Calculations on the reaction Sn-O-H* + SiH3(NiPr2) → Sn-O-SiH3* + HNiPr2 (next cycle's ligand exchange; following O-H* + SnCl4 → O-SnCl3* + HCl and then O-SnCl3* + H2O → O-SnCl2(OH)* + HCl and then O-SnCl2(OH)* + H2O → O-SnCl(OH)2* + HCl and then O-SnCl(OH)2* + H2O → O-Sn(OH)3* + HCl; the grafted Sn is bonded to one O and one OH of the surface) on α-cristobalite SiO2(101) with 4.9 single silanols per nm² (1.63 nm² cell) with RPBE//r²SCAN+rVV10 (remark: not checked against measurements; the starting surface has a lower form) yield a reactant E_ad (negative for exothermic adsorption) of 0.36 eV and an E_rxn at the preferred site among those considered (non-interacting reactants to non-interacting products) of -0.71 eV.